Simulation summary

We ran WC on the (100) surface plane of BaFeRhAs2 (I-4m2) (4.0 Å slab) (remark: doubtful) and found that its density of states within about 0.2 eV of the Fermi level is 0.822 states/eV per atom and its spin polarisation near the Fermi level is -26.65 %.
We ran HSE on a neutral Nb vacancy in Mg2NbRh4In (P4/mmm) (32-atom cell) and found that its density of states within about 0.4 eV of the Fermi level is 0.251 states/eV per atom.
We ran GGA-PBEsol on LaRhNiGa2 (P4/nmm) and found that its bulk modulus is 119 GPa.
We ran HSE on a (001) film of Sr2Sn (with a thickness of about 10 Å) and found that its calculated smallest direct gap is 0.457 eV.
We ran mBEEF on a Hf_Nb center in Nb4N5 (I4/m) (1-in-16 replacement) and found that its density of states within about 0.4 eV of the Fermi level is 0.206 states/eV per atom.
We ran r²SCAN on the (100) surface plane of ZrPt7Ge2 (I4/mmm) (8.0 Å slab) and found that its surface energy is 1.83 J/m2.
When Mn substituting for V (site 2 of 3) in V5Cr (Cmmm) (5% Mn) is calculated with GGA-PBEsol, the density of states within about 0.4 eV of the Fermi level is 1.301 states/eV per atom.
When Ag substituting for Nb in Nb3Te4 (P63/m) (1 in 12) is calculated with PET-OMat-S (machine-learned potential), the substitution energy is 1.67 eV.
We ran r²SCAN on a P_Se center in La4PtSeS2 (P2/m) (1-in-4 replacement) and found that its lattice constant a is 7.397 Å, its lattice constant b is 4.176 Å, its lattice constant c is 7.447 Å, its mean distance from the doped site to its 6 nearest neighbours is 2.974 Å and its change in volume per atom is -0.228 %.
When a (100) film of CaRuCuSi2 (with a thickness of about 8 Å) is calculated with GGA-PBEsol, the work function is 3.97 eV.
When Ta8Nb5 (P-1) is calculated with GGA-PBEsol, the volume is 17.6 Å³/atom.
When an As_Ge center (site 7 of 7) in Pt5Ni3Ge7Si (Pm) (1-in-21 replacement) is calculated with rev-vdW-DF2 (remark: doubtful: it includes the strain energy of another functional's geometry), the substitution energy is 0.37 eV.
When La2CoNiO5 (P-1) is calculated with GGA-PBEsol, the density of states within about 0.4 eV of the Fermi level is 0.432 states/eV per atom, the spin polarisation near the Fermi level is -55.01 % and the largest spin moment on one atom is 1.317 μB.
We ran HSE on Mg substituting for Ti in corundum-type Ti2O3 (R-3c) (1 in 16) and found that its substitution energy is 0.15 eV.
When a Ni_Fe center in FeRh2S4 (I4_1/amd) (1-in-4 replacement) is calculated with GGA-PBEsol, the density of states within about 0.4 eV of the Fermi level is 0.527 states/eV per atom.
When a Vac_S⁰ center (site 3 of 5) in Mg2Zn4S5Se (Cm) (36-atom cell, μ_i = μ_i(pure element)) is calculated with LDA (remark: doubtful: it includes the strain energy of another functional's geometry), the defect formation energy is 4.05 eV.
When a (110) film of TaRh2Al (about 10 Å thick, with Sn for the outermost Al) is calculated with HISS, the work function is 4.58 eV.
When a vanadium atom occupying a Si lattice site in Co3Si (P6_3/mmc) (1-in-6 replacement) is calculated with HSE, the density of states within about 0.4 eV of the Fermi level is 0.515 states/eV per atom.
When Y3Sc4InN8 (P-4m2) is calculated with r²SCAN, the lattice constant a is 4.694 Å and the lattice constant c is 9.313 Å.
When ScAsS4 (I-4) is calculated with M05, the calculated band gap is 3.19 eV.
We ran HSE on a Nb_Zr center (11-fold site) in Hf2Zr7 (P-62m) (1-in-21 replacement) (remark: doubtful: it includes the strain energy of another functional's geometry) and found that its substitution energy is 0.51 eV.
When a sheet of ScSb3Se4Te2 is calculated with GGA-PBEsol (remark: doubtful), the electron affinity is 4.82 eV.
When Li8IrO6 (R-3) is calculated with TASK, the density of states within about 0.4 eV of the Fermi level is 0.222 states/eV per atom, the spin polarisation near the Fermi level is -71.23 % and the largest spin moment on one atom is 0.709 μB.
We ran rVV10 on a sheet of VPt4S3Se7 (Cm) (1L) and found that its net moment is 0.07 μB/atom.